DFT results

formula, symmetry, system, theory, computed electronic band gap [eV]
LaH2I, #166, -, DD-RSH-CAM, 3.61
ordered YHf0.5Zr0.5NO2, #5, fixed La2HfZrN2O4 cell, MS1, 2.74
Ra2MgCaSe4, #10, -, HSE06, 2.59
ordered BaS0.25Se0.75, #65, "ε_biax = +2.4% in the (100) plane, all other strains zero", HSE06, 2.91
CsYIn2I4Br2, P1, "+2% uniaxial strain along [001], other dimensions held", HSE06, 3.05
Cd2PtAg, #47, -, LDA (VWN), 0.00
Ti4MoCo3, P4/mmm, -, HSE06, 0.00
BaHfP2O8, P-3m1, +1.5% biaxial strain in the (0001) plane, revPBE0, 6.79